Calculated properties

crystal & symmetry & case & functional & remark & E_terrace − E_step (total energies at the most stable site of each kind, positive if the step is preferred) [eV] & shift in step-edge energy per unit length for terrace-to-step transfer of manganese [meV/Å] & base-10 logarithm of the occupation of the most favourable step site relative to the most favourable terrace site (dilute Boltzmann approximation, 25 °C) & base-10 logarithm of the occupation of the most favourable step site relative to the most favourable terrace site (dilute Boltzmann approximation, 200 °C) & base-10 logarithm of the occupation of the most favourable step site relative to the most favourable terrace site (dilute Boltzmann approximation, 400 °C) \\
\hline
Cu (copper) & Fm-3m & solute element Mn at the (100)-oriented free surface, (9 -1 1) vicinal without reconstruction, 11.4 Å wide terraces separated by steps running along [011], Mn–Mn spacing 7.6 Å parallel to the steps & DFT-PBEsol & not checked against measurements; the binding is too near zero to tell its sign & 0.04 & -5 & 0.7 & 0.4 & 0.3 \\